## gas-phase reaction [Ga(NCO)3]2 → 2 Ga(NCO)3
PBE0-D3(BJ) results
remark: not checked against measurements
ΔH_diss at 298 K: 149.8 kJ/mol
entropy of reaction, ΔS_rxn (T = 298 K, P = 1 bar): 177 J/(mol K)

## IrSn₂ [Fm3̄m, cubic], r2SCAN-relaxed structure
r2SCAN + Boltzmann transport with a constant mean free path results
remark: this method missed its lab check
normal Hall coefficient at 295 K (low field, negative for n-type conduction): 2.90 ×10⁻¹⁰ m³/C

## product complex of the gas-phase silylation Mo(CH2CHCH2)Cp(CO)2 + Si2H6 → Mo(SiH3)Cp(CO)2 + SiH3CH2CHCH2, total electron spin 0
ωB97X-D3(BJ) results
S − S(separated reactants) at 298 K and 1 bar: -175.4 J/(mol K)
C···Si separation in the shorter of the additional bonds joining the reactants: 2.54 angstrom
C–Si Mayer bond order (shorter extra bond linking the reactants): 0.13
r(C-Si) for the longer additional inter-reactant bond: 2.89 angstrom
Mayer BO (C-Si, longer additional reactant–reactant bond): 0.12
net Hirshfeld charge on the first reactant moiety: 0.06 e

## solid Ga(C7H9N)Cl3 (C7H9N has SMILES Cc1cncc(C)c1), molecular crystal, space group P-1, 2 formula units per primitive cell
r2SCAN+rVV10//rev-vdW-DF2 results
remark: the same calculation in rev-vdW-DF2 missed its lab check on differences between like compounds
ΔE_sub (static, no vibrations): 126.9 kJ/mol
molar enthalpy of sublimation at T = 298 K: 120.0 kJ/mol

## the gas-phase dissociation AgCl(CO) → AgCl + CO
PBE0-D3(BJ)//ωB97X-D3(BJ) results
remark: not checked against measurements
bond dissociation energy D_0: 1.18 eV

## F-Si(111) surface with each top Si atom singly terminated, etch step (*Si)3SiF + NH3(g) → (*Si)3Si(NH2) + HF(g) (NH3 replacing F), simulation box with 1.15 nm² in-plane area
r2SCAN+rVV10 results
barrier ZPE correction (referenced to the adsorbed initial state): -0.13 eV
zero-point energy correction to the TS energy with respect to the isolated reactants: 0.01 eV
ZPE correction to E_ads (before reaction): 0.14 eV
ZPE correction to the reaction energy (separated reactants → separated products): -0.06 eV

## amorphous In-Ga-Zn-O (In:Ga:Zn = 3:1:2), O atom (bonded to 3 In at 2.05 to 2.15 Å), no defects, quench #5
r2SCAN with semicore states results
remark: such values missed their lab check; a learned potential made the glass
¹⁷O QCC (C_Q): 5.60 MHz

## bare GaN(101̄0) with an in-plane strain of −3.0%, neutral O atom on N's site, slab model with a 1.24 nm² lateral cell
rev-vdW-DF2//r2SCAN+rVV10 results
remark: r2SCAN+rVV10 missed its lab check; the dopant has lost some of that site's bonds; the reference has a trapped carrier, so it depends on that one's depth
energy change on moving the atom from the sixth layer to the third layer: -0.62 eV

## gas-phase reaction Cd(OtBu)2 → Cd(OH)(OtBu) + Me2C=CH2
r2SCAN-D4//PBE0-D3(BJ) results
remark: not checked against measurements
enthalpy change of the reaction at 298 K: 66.8 kJ/mol

## O2 adsorbed on α-cristobalite SiO2(101) with 4.9 single silanols per nm², coverage 0.61 per nm², intact
HSE06-D3//r2SCAN+rVV10 results
remark: the same calculation in r2SCAN+rVV10 missed its lab check
Ead (negative values indicate attraction to the surface): -0.11 eV

## low-density a-InGaZnO₄ (ρ = 4.75 g/cm³), O atom (bonded to 1 In, 1 Ga and 1 Zn; 2.75 Å from the defect) at interstitial H (charge -1; as a hydroxyl; nearest metals Zn at 2.6 Å, In at 2.7 Å, Ga at 2.7 Å, Zn at 2.8 Å and Ga at 2.9 Å)
r2SCAN results
remark: not checked against measurements; a learned potential made the glass; metals trap two of the electrons, and in HSE06 such forms are almost never as stable as charge +1; includes a lasting rearrangement of the glass; without the cell's charged background, about 0.2 eV higher per unit of positive charge; with the core hole its sign may differ
O 1s XPS binding energy shift (initial-state approximation) referenced to the mean of all O sites in the defect-free film: -0.35 eV
O 1s binding energy shift in the initial-state approximation, relative to the same atom without the defect: -0.26 eV

## 2L α-In₂Se₃ (AbBcA/BaCcB, tetrahedral sides outward), in-plane lattice strained +2% along both axes, site letters run upward, cations lowercase and anions uppercase
HSE06 on r2SCAN+rVV10 geometries results
remark: not checked against measurements
V_top − V_bottom (mean electrostatic potential at each layer's atoms): 9.9 mV

## amorphous oxide of In and Zn in the atomic ratio 1:2, O atom (bonded to 4 Zn; to 2 In and 3 Zn without the defect; 3.81 Å from the defect) at an O vacancy (charge +2; the missing O was bonded to 4 In; nearest metals In at 2.1 Å, In at 2.2 Å, In at 2.4 Å, In at 2.8 Å and Zn at 3.0 Å)
r2SCAN results
remark: not checked against measurements; a learned potential made the glass; includes a lasting rearrangement of the glass; without the cell's charged background, about 0.2 eV higher per unit of positive charge; with the core hole its sign may differ
O 1s XPS binding energy shift (initial-state approximation) referenced to the mean of all O sites in the defect-free film: 0.03 eV
O 1s binding energy shift in the initial-state approximation, relative to the same atom without the defect: -0.61 eV

## V_O near the a-Al₂O₃/a-SiO₂ interface, 2.1 Å into a-Al₂O₃ from interface 1, 3 Al neighbors, EF = E_VBM(a-Al₂O₃), O₂ molecule reference
r2SCAN results
remark: one site in one model; an unsure charge correction; a lower structure may be missing; not checked against measurements
defect formation energy in charge state +2: 0.74 eV

## splitting of a free VCl₃I molecule into neutral VCl₂I and Cl fragments
r2SCAN-D4//ωB97X-D3(BJ) results
remark: not checked against measurements
bond dissociation energy D_0: 3.51 eV

## gaseous SiMe3(CH2Ph), name: (benzyl)trimethylsilane
ωB97X-D3(BJ) results
min. Si-C distance (centre to ligand): 1.872 angstrom
largest Si–C separation between centre and ligand: 1.890 angstrom
smallest angle between two Si–C bonds at the same Si atom: 108 deg
largest C–Si–C bond angle: 110 deg

## the gas-phase ion-pair formation e⁻ + ReO(OH) → ReO⁺ + OH⁻ + e⁻
r2SCAN-D4//ωB97X-D3(BJ) results
remark: not checked against measurements; a ground state's spin is unsure
Eth (thermochemical, 0 K): 11.86 eV

## SiI₂CH₃/PtSi(011), Si-terminated, axes b < a < c
rev-vdW-DF2 results
d_min(Si_ads-Si_surf): 2.35 angstrom
length of the C–H bond in the adsorbed state: 1.10 angstrom
length of the C–Si bond in the adsorbed state: 1.87 angstrom
maximum Si-I bond length within the adsorbate: 2.50 angstrom

## gaseous Ni(MeCp)H, name: hydrido(methylcyclopentadienyl)nickel
r2SCAN-D4//ωB97X-D3(BJ) results
remark: not checked against measurements; the double hybrid and the other functionals disagree
EA (vertical): 0.96 eV
electron affinity (adiabatic): 1.02 eV

## fluorite CeO₂, phosphorus replacing oxygen (P(O)), μi = μi(pure element) for every species
r2SCAN with HSE06 band edges results
remark: an unsure finite-size correction; not checked against measurements
formation energy (EF = Eg/2): 0.48 eV
lowest-formation-energy charge state at midgap: 7 e

## bare Cu(111) slab, reaction [C6H12S]H* + RuO4 → [C6H12S]ORuO2(OH)* at a full inhibitor layer of hexanethiol (bound by HexSH → C6H13S* + ½ H2; 6.1 per nm²), 1.48 nm² of surface per supercell
r2SCAN+rVV10 results
r‡(H–O) for the reacting atoms: 1.19 angstrom
r‡(C–O) for the reacting atoms: 2.55 angstrom
r‡(C–H) for the reacting atoms: 1.35 angstrom

## Y on Hf's site near the interface of monoclinic HfO2(001) on amorphous SiO2, depth 0.9 Å into m-HfO₂ measured from interface 2, 7 O neighbours
TASK results
remark: one site in one model; the same calculation in HSE06 missed its lab check
Et − EV (+1/-1, m-HfO₂): 0.70 eV

## gas-phase ion-pair formation e⁻ + SiH3Et → SiH2Et⁺ + H⁻ + e⁻
ωB97M-V//ωB97X-D3(BJ) results
remark: not checked against measurements
Eth (thermochemical, 0 K): 10.12 eV

## vanadium and nitrogen co-doped monoclinic Hf₀.₅Zr₀.₅O₂ (P21/c) with cation-site and anion-site dopant fractions of 6.25% and 3.12% respectively, zero pressure, one Hf₁₅Zr₁₅V₂O₆₂N₂ SQS
r2SCAN results
remark: not checked against measurements
energy above the polar orthorhombic phase (Pca2_1): -56.7 meV per formula unit

## SrTiO₃ (perovskite), (111) film at +2% biaxial strain, space group Cc, pseudocubic axes a ≤ b ≤ c, single domain at 0 K and fixed strain
PBEsol results
remark: the same calculation in r2SCAN+rVV10 missed its lab check; functionals give different space groups; seems to include a switch that may be irreversible; the cell is polar, so this may be a frozen ferroelectric's response; r2SCAN+rVV10 missed a lab check of how strain shifts anatase's soft mode; omits the quantum motion that keeps real SrTiO3 non-polar
field-induced polarization perpendicular to the film at 1 MV/cm, for the softer field polarity: 28.26 μC/cm2
out-of-plane energy storage density at 1 MV/cm (softer polarity): 14.50 J/cm³

## SrPt₂As₂ [P4/nmm, tetragonal], r2SCAN-relaxed structure
HSE06 results
ρ₀λ product along a (constant mean free path approximation): 12.0 ×10⁻¹⁶ Ω m²
ρ₀λ product along c (constant mean free path approximation): 45.8 ×10⁻¹⁶ Ω m²
ρ×λ figure of merit (constant mean free path, from the isotropic average of the conductivity tensor): 15.9 ×10⁻¹⁶ Ω m²

## Ir [Fm3̄m, cubic], Al-N pair (Al on Ir's site and interstitial N), 108-site supercell, pair separation 4.22 Å, 1 common host neighbor, N coordinated by 4 Ir
PBEsol on rescaled r2SCAN geometries results
remark: not checked against measurements; the interaction reaches far, so further shells and periodic images may matter
binding energy of the complex (positive if association is favoured): 0.086 eV

## amorphous HfO₂ with 6.7 OH/nm², reaction [C6H13S]* + HfCp(NMe2)3 → NMe2* + [C6H13S]Hf(C5H5)(NMe2)2 (HfCp(NMe2)3 = (cyclopentadienyl)tris(dimethylamido)hafnium) at a full inhibitor layer of hexanethiol (bound by HexSH + OH* → C6H13S* + H2O; 4.2 per nm²), at a gas pressure of 10 Pa, in a 1.19 nm² simulation cell
transition-state theory on rev-vdW-DF2//r2SCAN+rVV10 results
remark: not checked against measurements; a higher saddle may lie on the way; from a constrained structure, not a true saddle; in the adsorbed product the ligand only bridges to the surface; one patch of a glass that a learned potential made; other bonds change too; with estimated vibrations
common logarithm of the rate coefficient for the reverse process (per second) at 250 °C: 11.7

## gaseous AgMe, name: methylsilver
CCSD(T)//ωB97X-D3(BJ) results
remark: not checked against measurements
IP_vert: 8.61 eV
adiabatic IE: 8.33 eV
EA (vertical): 0.44 eV
electron affinity (adiabatic): 0.51 eV
VDE (anion): 0.52 eV

## an extra Be atom in hydrogenated amorphous silicon carbonitride (SiCN:H) with 39% H, charge 0, mean over cells
r2SCAN results
remark: the glass is a bond-switching model
Be Bader charge, transition-state configuration of migration: 1.67 e
transition-state total magnetic moment for migration: 0 μ_B
nearest-neighbor distance of Be at the transition state of migration: 1.42 angstrom
elastic strain energy of the glass network at the migration transition state: 5.97 eV

## near-interface regular oxygen atom, a-HfO₂ on a-InGa₃Zn₂O₈, 4.0 Å into the amorphous InGa3Zn2O8 from interface 2, total charge +1, reaction: O-H → H on another O, sought towards the channel's middle
HSE06 + transition-state theory with a kT/h prefactor results
remark: one path at one site in one model; not checked against measurements
log10 kf (kf in s⁻¹, ZPE-corrected) at 125 °C: -1.3
log10 kf (kf in s⁻¹, ZPE-corrected) at 400 °C: 4.7

## an O vacancy with added F near the interface of amorphous SiO2 on amorphous InGaZnO4 (model 2), 0.5 Å into the amorphous InGaZnO4 from interface 1
HSE06 results
remark: one site in one model; includes a wider rearrangement of the stack; a lower structure may be missing; not checked against measurements
energy of reaction for passivation, atoms referenced to F₂ molecules, Fermi energy at midgap of a-InGaZnO₄ (negative = exothermic): -3.65 eV
ΔE of the reaction defect + HF → passivated defect + 1/2 H₂ at EF = midgap of amorphous InGaZnO₄ (ΔE < 0 exothermic): -0.75 eV